DFT results

According to r2SCAN, ScRuP in P-62m has a magnetization M of 0.00 μ_B/atom.
According to r2SCAN+rVV10, CuAlCl4 in I-4 has a magnetization M of 0.00 μ_B/atom.
According to r2SCAN+U+rVV10, NiFeO2 in C2/m has a magnetization M of 0.00 μ_B/atom.
In the lab, Mn3InN (Pm-3m) shows a saturation moment per atom of 0.618 μB (perovskite, ferromagnetic, per Mn atom). According to r2SCAN, antiperovskite Mn3InN in Pm-3m has a magnetization M of 0.70 μ_B/atom.
According to r2SCAN, CuBeSb in F-43m has a magnetization M of 0.00 μ_B/atom.
At the PBE level, perovskite-type LaRh3B shows a magnetization M of 0.00 μ_B/atom.
At the r2SCAN+rVV10 level, α-LiAlO2 in R-3m shows a magnetization M of 0.00 μ_B/atom.
At the r2SCAN+rVV10 level, Rb2LiInI6 in I4 shows a magnetization M of 0.00 μ_B/atom.
At the r2SCAN level, BeMn2N2 in I4/mmm shows a magnetization M of 0.00 μ_B/atom.
According to r2SCAN, NaCl-type HoO (remark: 4f moments left out) has a magnetization M of 0.00 μ_B/atom.
At the r2SCAN+rVV10 level, K2NaGaAs2 in Ibam shows a magnetization M of 0.00 μ_B/atom.
According to r2SCAN+rVV10, Li4GdAs2 in R-3m has a magnetization M of 1.10 μ_B/atom.
At the r2SCAN level, Sc2Pt2Sn in P4/mbm shows a magnetization M of 0.00 μ_B/atom.
According to PBE, chalcopyrite MnSiP2 has a magnetization M of 0.00 μ_B/atom.
According to r2SCAN, LaCdSb2 in P4/nmm has a magnetization M of 0.00 μ_B/atom.
At the r2SCAN level, NaHfI5 in Fddd shows a magnetization M of 0.00 μ_B/atom.
According to HSEsol, RbLiAl2Se4 in Pma2 has a magnetization M of 0.00 μ_B/atom.
At the HSE06 level, LiMnPO4 in Pnma shows a magnetization M of 0.00 μ_B/atom.
According to HSEsol, CaAg4SnTe4 in P2/m has a magnetization M of 0.00 μ_B/atom.
At the r2SCAN level, ZrMnCoIr in F-43m shows a magnetization M of 1.29 μ_B/atom.
According to r2SCAN, Li3CuSiO4 in Fmm2 has a magnetization M of 0.00 μ_B/atom.
At the r2SCAN+rVV10 level, Ca(H2SO4)(SO4)·H2O in P-1 shows a magnetization M of 0.00 μ_B/atom.
According to PBE, LuOs2Si2 in I4/mmm has a magnetization M of 0.00 μ_B/atom.
According to HSE06, monoclinic YNiO3 has a magnetization M of 0.20 μ_B/atom.
According to r2SCAN+rVV10, RbRuBr6 in R-3m has a magnetization M of 0.00 μ_B/atom.
According to r2SCAN+rVV10, U3ZrSb5 in P6_3/mcm has a magnetization M of 0.89 μ_B/atom.
At the r2SCAN level, Pt9Cu3B5 in P-62m shows a magnetization M of 0.00 μ_B/atom.
At the r2SCAN level, RuOsIr2 in R-3 shows a magnetization M of 0.00 μ_B/atom.
At the rev-vdW-DF2 level, Pb2PoBr2 in R-3m shows a magnetization M of 0.00 μ_B/atom.
According to r2SCAN, LiBeVO4 in I-4 has a magnetization M of 0.00 μ_B/atom.
According to r2SCAN+rVV10, ordered KI0.8Br0.2 in R-3m has a magnetization M of 0.00 μ_B/atom.
According to r2SCAN, Rb2AgCuF6 in P4/mmm has a magnetization M of 0.11 μ_B/atom.